| Compound | Space group | System | Theory | Result | experiment |
|---|---|---|---|---|---|
| Sr$_{2}$ThIr$_{8}$PbGe$_{2}$Si$_{6}$ | P4/mmm, no. 123 | - | r²SCAN | compression modulus 124 GPa | - |
| RhBiSb | P2$_{1}$/c, no. 14 | (001) slab | r²SCAN+rVV10 | work function Φ 4.51 eV | - |
| Al3TeS2 | Cm | - | the study of doping limits (r²SCAN+rVV10, against HSE06's band edges) | upper limit of the Fermi level under n-type doping, measured down from the CBM -0.55 eV | - |
| Sn$_{3}$O$_{4}$F$_{4}$ | P-4m2, no. 115 | - | DD-RSH-CAM with spin-orbit coupling | calculated band-gap energy 5.84 eV | - |
| In$_{2}$SeS$_{2}$ | I4$_{1}$md, no. 109 | - | r²SCAN+rVV10 | formation enthalpy -0.67 eV atom⁻¹ | - |
| Zr$_{3}$CuBe$_{5}$ | P-62m, no. 189 | - | MS2 | atomic volume 13.8 Å³ per atom | - |
| Th$_{4}$MnFe$_{3}$Si$_{4}$ | P-42m, no. 111 | - | r²SCAN | formation enthalpy -0.50 eV atom⁻¹ | - |
| AgInGa$_{4}$Se$_{8}$ | P1, no. 1 | - | r²SCAN+rVV10 | magnetic moment per atom 0.00 μ_B/atom | - |
| TiO$_{2}$ | Pbca, no. 61 | - | r²SCAN | formation enthalpy -3.26 eV atom⁻¹ | TiO2 (phase not stated): formation enthalpy -939.7 kJ/mol (298.15 K) |
| Li$_{2}$MgHfZrN$_{4}$ | R3m, no. 160 | - | HSE06 | calculated minimum direct band gap 3.24 eV; calculated band gap with SOC 2.37 eV | - |
| MnRhTe | F-43m, no. 216 | - | r²SCAN | magnetic moment per atom 1.37 μ_B/atom | - |
| Al$_{4}$Ge$_{3}$O$_{12}$ | P2/m, no. 10 | - | HSE06 | calculated band-gap energy 4.79 eV | - |